Simulation summary

bimolecular oxidative-addition reaction between RhCl(CO)(g) and HBr(g) producing RhHBrCl(CO)(g)
functional: CCSD(T)//ωB97X-D3(BJ)
remark: the same calculation in ωB97M-V missed its lab check on activation energies; its basis overbinds saddles with such heavy atoms, so the barrier is probably too low
enthalpy of activation at 298 K (triplet pathway, from separated reactants): 1.3 kJ/mol

wurtzite CdS [P63mc], interstitial Pt
functional: r2SCAN+rVV10 with HSE06 band edges
remark: a lower state may be missing; such peaks were too low in GaN
luminescence peak if a centre of charge +1 captures an electron radiatively: 1.05 eV